Calculated properties

According to r2SCAN+rVV10, the reaction Si-CH3 + CH3OH → Si-OCH3 + CH4 of one molecule with one Si-CH3 bond in Si₂₇C₁₈O₄₅H₅₄ model of porous organosilicate glass (SiCOH) with two methyls for every three silicon atoms (one bond selected for low E_TS, r = 1.84 Å, θ(Si–C–X) = 110°/111°/111°, nearest neighbors of attacked Si: 3 O and 1 C, of leaving C: 3 H and 1 Si) (remark: not checked against measurements; the glass is a bond-switching model) has an energy of the unreacted molecule adjacent to the bond vs. the isolated molecule and guest-free glass of -0.53 eV.
At the rev-vdW-DF2 level, Al(CH2CHCH2)(CH3) adsorbed on Al-terminated NiAl(100) (remark: some starts fell apart, so it may be short-lived) shows a minimum Al-Al bond length between adsorbate and surface of 2.71 angstrom, a closest C(ads)–Al(surf) contact of 2.02 angstrom, a length of the longest Al-C bond within the adsorbed species of 2.03 angstrom and an intra-adsorbate C–C bond length of 1.53 angstrom.
According to B2GP-PLYP-D3(BJ)//ωB97X-D3(BJ), the process e⁻ + Cr(CO)₄(PF₃) → Cr(CO)₄⁻ + PF₃ (DEA, gas phase) (remark: not checked against measurements; spin-contaminated) has a thermochemical onset at 0 K of 0.04 eV.
According to RPBE on r2SCAN+rVV10 geometries, (0001)-oriented wurtzite-type Al₀.₆₇Sc₀.₃₃N between Ru(0001) electrodes at zero bias (8 cation planes thick, ordered alloy with zigzag chains of the rarer cation, hcp Ru strained to fit the film, abrupt single-domain model, with 1/3 N added for each outermost cation at its top interface, polarized toward the top interface) (remark: not checked against measurements; includes any change in the interface's reconstruction) has a formation energy with respect to the stoichiometric interface and N₂ at 0 K, without corrections of -0.55 eV per N added.
At the r2SCAN level, an O atom (bonded to 1 In, 1 Ga and 1 Zn; to 1 In, 1 Ga and 2 Zn without the defect; 3.92 Å from the defect) at interstitial H (charge -1; as a hydroxyl; nearest metals Zn at 2.3 Å, Zn at 2.4 Å, Ga at 2.6 Å, Zn at 2.8 Å and Ga at 3.1 Å) in amorphous mixed oxide of indium, gallium and zinc in the atomic proportions 1:2:1 (remark: such values missed their lab check; a learned potential made the glass; metals trap two of the electrons, and in HSE06 such forms are almost never as stable as charge +1) shows a C_Q(¹⁷O) of 4.40 MHz and a η (EFG) of 0.38.
At the optB86b-vdW level, a parallel bilayer of H-WTe2 on ZrS2 sliding from AbC AbA to AbC BcB stacking (sites lettered from the bottom, anions in capitals, strained to a common lattice) (remark: not checked against measurements; rough, as the gap is nearly or fully closed; sensitive to the choice of valence shells) shows an interlayer binding energy (in AbC AbA stacking) of 25.42 meV/Å², a sliding barrier (out of AbC AbA stacking) of 26.88 meV per unit cell, a sliding barrier per area (out of AbC AbA stacking) of 2.415 meV/Å², a sliding barrier (out of AbC BcB stacking) of 9.45 meV per unit cell and a peak interlayer shear stress (out of AbC AbA stacking) of 530 MPa.
At the r2SCAN level, a pair made of Mg replacing Si and vanadium replacing Si in 4H-CSi in P6₃mc (4H polytype, charge 0, Cs symmetry, local vibrational mode: the highest of 3, mostly of atoms other than the defect's Mg, in a phonon gap) (remark: its lab check passed, but had no case like this; a nearby empty level may soften the modes too much) shows a change in harmonic vibrational wavenumber when magnesium-26 replaces magnesium-24 in the defect center of -1.5 1/cm and a harmonic wavenumber shift on replacing ¹²C with ¹³C at a neighboring site 2.06 Å from the defect Mg atom of -13.9 1/cm.
According to PBEsol, diffusion of the pair of substitutional Mn and a vacancy on Si sites in bulk MnP-type NiSi (remark: not checked against measurements) has a migration energy barrier of 1.33 eV.
According to B2GP-PLYP-D3(BJ)//ωB97X-D3(BJ), the gas-phase dissociative ionization e⁻ + NiH(iPr-amd) → Ni(iPr-amd)⁺ + H + 2 e⁻ (iPr-amd: N,N'-diisopropylacetamidinato) (remark: not checked against measurements) has a thermochemical onset at 0 K of 8.37 eV.
According to ωB97X-D3(BJ), the gas-phase oxidative addition WCp2 + HF → WHCp2F has a Hirshfeld charge q_W in reactant 1 of 0.20 e, a d(F–H) of the reacting bond in the second reactant of 0.93 angstrom, a F-H Mayer BO (reacting bond, reactant 2) of 0.97 and a net atomic charge of F in the second reactant from Hirshfeld analysis of -0.22 e.
At the DD-RSH-CAM level, interstitial Ar in Zn2SnO4 in P4122 shows a d_min(Ar–O), q = 0 of 2.31 angstrom.
According to rev-vdW-DF2//r2SCAN+rVV10, the etch step (*Ge)(*GeH)GeF2 → the surface without it + GeF2(g) (GeF2 leaving; once the site has reacted with 1 HF) on Ge(110) with a single hydrogen atom chemisorbed on each first-layer germanium atom (1.36 nm² slab model) (remark: not checked against measurements) has a reaction energy to the adsorbed final state, before desorption of 0.43 eV.